Computed values

Compound	Space group	Case	Method	Remark	Result
hexagonal NbS2	P6_3/mmc	2D sheet, 3 monolayers	PBE+D3(BJ)	-	density of electronic states g(E) within roughly 0.2 eV on either side of the Fermi level 0.837 states/eV per atom
NbN	-	film with its surfaces parallel to the (11-20) planes, ~9 Å thick, outermost Nb replaced by Ga	DFT (PBE)	-	density of electronic states g(E) within roughly 0.2 eV on either side of the Fermi level 0.264 states/eV per atom
monoclinic NiPdSi2(010) surface	P2_1/m	film thickness 5.1 Å	r2SCAN meta-GGA	-	density of electronic states g(E) within roughly 0.2 eV on either side of the Fermi level 0.343 states/eV per atom
B2 AlNi(110) surface	Pm-3m	film thickness 10.2 Å	DFT (PBEsol)	-	density of electronic states g(E) within roughly 0.2 eV on either side of the Fermi level 0.490 states/eV per atom
CuAl2-type CrSb2(101) surface	I4/mcm	film thickness 8.6 Å	DFT-LDA	-	density of electronic states g(E) within roughly 0.2 eV on either side of the Fermi level 0.914 states/eV per atom; spin polarization near the Fermi level 30.20 %; maximum spin magnetic moment on a single atom 2.791 μ_B
TiCoSi	Pnma	(001) surface, 6.9 Å film	DFT (PBE)	-	density of electronic states g(E) within roughly 0.2 eV on either side of the Fermi level 1.169 states/eV per atom
Zn2Al5	C2/m	-	DFT (PBEsol)	-	density of electronic states g(E) within roughly 0.2 eV on either side of the Fermi level 0.379 states/eV per atom
Cu3Al2	-	(001) film, about 10 Å thick ({103} on the underlying tetragonal axes), with Sn for the outermost Al	DFT (PBEsol)	doubtful	density of electronic states g(E) within roughly 0.2 eV on either side of the Fermi level 0.304 states/eV per atom
orthorhombic TiHfN(100) surface	Pmn2_1	film thickness 7.8 Å	DFT (PBE)	-	density of electronic states g(E) within roughly 0.2 eV on either side of the Fermi level 0.830 states/eV per atom
delafossite CoPdO2	-	-	DFT (PBEsol)	doubtful	density of electronic states g(E) within roughly 0.2 eV on either side of the Fermi level 0.225 states/eV per atom
rhombohedral MoSiC2(11-20) surface	R3m	film thickness 4.7 Å	DFT (PBE)	-	density of electronic states g(E) within roughly 0.2 eV on either side of the Fermi level 0.416 states/eV per atom
FeB-type YPt	Pnma	(010) surface, 6.7 Å film	PW91	-	density of electronic states g(E) within roughly 0.2 eV on either side of the Fermi level 0.559 states/eV per atom